DFT results

Task: estimate the r2SCAN+rVV10 result for a substrate-free Hf0.5Zr0.5O2 film 6 cation layers thick, cut parallel to the (001) plane of the monoclinic P21/c crystal (interleaved Hf and Zr planes, top and bottom surfaces each with 1 H2O adsorbed per 27 Å² cell) (remark: not checked against measurements; sensitive to the arrangement of H).
Answer: effective coordination number in cation layer 1 (counted from the face with the higher vacuum level) 6.2, effective coordination number in cation layer 2 (counted from the face with the higher vacuum level) 6.6, effective coordination number in cation layer 3 (counted from the face with the higher vacuum level) 6.7, effective coordination number in cation layer 4 (counted from the face with the higher vacuum level) 6.7, effective coordination number in cation layer 5 (counted from the face with the higher vacuum level) 6.6 and effective coordination number in cation layer 6 (counted from the face with the higher vacuum level) 6.2

Q: What does r2SCAN+rVV10 give for a free-standing (110)-oriented film of polar orthorhombic HfO2 (Pmn21, 2 cation layers thick) (orientation given in the axes of a 3.4 × 5.1 × 3.8 Å cell, both faces clean) (remark: not checked against measurements)?
A: The effective coordination number in cation layer 1 (counted from the surface, mean of both faces) is 5.7.

Task: estimate the r2SCAN+rVV10 result for a substrate-free ZrO2 film 8 cation layers thick, cut parallel to the (011) plane of the monoclinic P21/c crystal (3 O removed per 38 Å² of each surface, with 2 F added in place of each) (remark: not checked against measurements).
Answer: effective coordination number in cation layer 1 (counted from the surface, mean of both faces) 5.8, effective coordination number in cation layer 2 (counted from the surface, mean of both faces) 6.7, effective coordination number in cation layer 3 (counted from the surface, mean of both faces) 6.7 and effective coordination number in cation layer 4 (counted from the surface, mean of both faces) 6.4

Q: What does r2SCAN+rVV10 give for a free-standing (101)-oriented anatase TiO2 film (I41/amd, 4 cation layers thick) (double-sided adsorption, 4 H2O per side per (2×1) cell of 39 Å²) (remark: not checked against measurements)?
A: The effective coordination number in cation layer 1 (counted from the surface, mean of both faces) is 5.7 and the effective coordination number in cation layer 2 (counted from the surface, mean of both faces) is 6.0.